Q: What does rVV10 give for Si7C5Ge2 [R3m] (pressurized to 2 GPa)?
A: The electronic density of states near the Fermi level (within about 0.4 eV) is 0.193 states/eV per atom.

Task: estimate the r²SCAN result for Ca3MgGa16 [Pm].
Answer: electronic density of states near the Fermi level (within about 0.4 eV) 0.176 states/eV per atom

Q: What does HSE06 give for Cd5ZnBa5 [Amm2] ((001)-plane biaxial strain: +2%, cell clamped out of plane)?
A: The electronic density of states near the Fermi level (within about 0.4 eV) is 0.807 states/eV per atom, the elastic strain energy is 4.359 meV atom⁻¹ and the direction-averaged in-plane stress σ_ip (positive for tension) is 0.888 GPa.

Task: estimate the HSE06 result for Co2MnCrZr2 [Cmcm] (remark: doubtful: it relaxed to a cell whose proportions differ from the given one's by over 8%).
Answer: electronic density of states near the Fermi level (within about 0.4 eV) 0.555 states/eV per atom, spin polarization around the Fermi energy -11.37 % and largest single-site spin moment (m_max) 3.937 μB

Q: What does BEEF-vdW give for Ni9Hf2Mg [P4/mmm] ((001)-plane biaxial strain: +2.4%, cell clamped out of plane)?
A: The electronic density of states near the Fermi level (within about 0.4 eV) is 0.857 states/eV per atom, the spin polarization around the Fermi energy is -20.17 % and the largest single-site spin moment (m_max) is 0.354 μB.

Q: What does r2SCAN+rVV10 give for VZr2HfN4 [C2] (ferromagnetic configuration)?
A: The electronic density of states near the Fermi level (within about 0.4 eV) is 0.297 states/eV per atom, the spin polarization around the Fermi energy is 7.70 % and the largest single-site spin moment (m_max) is 1.965 μB.

Q: What does GGA-PBEsol give for AgCuNi12Pd2 [Cmmm] (remark: doubtful: two programs disagree under PBEsol)?
A: The electronic density of states near the Fermi level (within about 0.4 eV) is 1.454 states/eV per atom.

Task: estimate the r2SCAN+rVV10 result for AuCu5Co4Hf6 [Amm2] (-0.8% [001] uniaxial strain).
Answer: electronic density of states near the Fermi level (within about 0.4 eV) 0.686 states/eV per atom, elastic strain energy 0.547 meV atom⁻¹ and uniaxial stress σ (positive in tension) -1.170 GPa

Task: estimate the GGA-PBEsol result for In2BiS4 [Imma] (+4.5% uniaxial strain along [010]) (remark: doubtful: the average over energy may be far from the value at the Fermi level itself, and can even change the other way).
Answer: electronic density of states near the Fermi level (within about 0.4 eV) 0.260 states/eV per atom

Task: estimate the GGA-PBEsol result for Mg2Si [Pnma] (uniaxially strained by +1.6% along [001], zero transverse strain).
Answer: electronic density of states near the Fermi level (within about 0.4 eV) 0.242 states/eV per atom, elastic strain energy 1.914 meV atom⁻¹ and uniaxial stress σ (positive in tension) 1.848 GPa

Task: estimate the LDA result for Ga2Nb2ZrHf [P4/mmm].
Answer: electronic density of states near the Fermi level (within about 0.4 eV) 0.775 states/eV per atom

Task: estimate the vdW-DF2 result for In2AgAu9 [P4/mmm].
Answer: electronic density of states near the Fermi level (within about 0.4 eV) 0.327 states/eV per atom

Task: estimate the r2SCAN+rVV10 result for SnRhHf [Pnma].
Answer: electronic density of states near the Fermi level (within about 0.4 eV) 0.532 states/eV per atom

Task: estimate the BEEF-vdW result for Fe2VC [Pna21].
Answer: electronic density of states near the Fermi level (within about 0.4 eV) 0.913 states/eV per atom, spin polarization around the Fermi energy -21.40 % and largest single-site spin moment (m_max) 1.074 μB

Task: estimate the GGA-PBEsol result for Pt2NiAgCo8 [P2/m] (-1% uniaxial strain along [010]).
Answer: electronic density of states near the Fermi level (within about 0.4 eV) 1.081 states/eV per atom, spin polarization around the Fermi energy -63.84 %, largest single-site spin moment (m_max) 1.766 μB, elastic strain energy 0.441 meV atom⁻¹ and uniaxial stress σ (positive in tension) -1.304 GPa

Q: What does r²SCAN give for Rh10SnGe5 [Pm] (+3% biaxial strain in the (001) plane)?
A: The electronic density of states near the Fermi level (within about 0.4 eV) is 0.531 states/eV per atom, the elastic strain energy is 18.31 meV atom⁻¹ and the direction-averaged in-plane stress σ_ip (positive for tension) is 6.127 GPa.

Task: estimate the WC result for Co6Ta7 μ phase.
Answer: electronic density of states near the Fermi level (within about 0.4 eV) 1.056 states/eV per atom

Task: estimate the GGA-PBEsol result for SnSi7C3Ge5 [R3m] ([1-100]–[11-20] shear strain: +0.75%).
Answer: electronic density of states near the Fermi level (within about 0.4 eV) 0.136 states/eV per atom, elastic strain energy 0.120 meV atom⁻¹ and shear stress 0.317 GPa

Task: estimate the optB86b-vdW result for GaNiMo4S8 [F-43m] (keeping the Cr4NiGaS8 lattice).
Answer: electronic density of states near the Fermi level (within about 0.4 eV) 0.456 states/eV per atom

Task: estimate the v2-sregTM result for MoV2CrN4 [P3m1] (P3m1 ordering, 4% unlike pairs).
Answer: electronic density of states near the Fermi level (within about 0.4 eV) 0.442 states/eV per atom

Task: estimate the r2SCAN+D3(BJ) result for Sr9Cd4Bi9 [Pbam] (+2% biaxial strain in the (010) plane).
Answer: electronic density of states near the Fermi level (within about 0.4 eV) 0.276 states/eV per atom, elastic strain energy 5.400 meV atom⁻¹ and direction-averaged in-plane stress σ_ip (positive for tension) 1.211 GPa

Task: estimate the GGA-PBEsol result for Ge4P5N3 [R3] (keeping the Sn4P5N3 lattice).
Answer: electronic density of states near the Fermi level (within about 0.4 eV) 0.327 states/eV per atom

Task: estimate the GGA-PBEsol result for In2ScSiS2 [C2/c] (pressurized to 1 GPa).
Answer: electronic density of states near the Fermi level (within about 0.4 eV) 0.284 states/eV per atom

Task: estimate the GGA-PBEsol result for CuPt12Re3 [P4/mmm].
Answer: electronic density of states near the Fermi level (within about 0.4 eV) 1.139 states/eV per atom, VRH shear modulus G 110.7 GPa, VRH Young's modulus 295.6 GPa, second-order elastic constant C11 409.9 GPa, second-order elastic constant C12 246.4 GPa and second-order elastic constant C13 244.7 GPa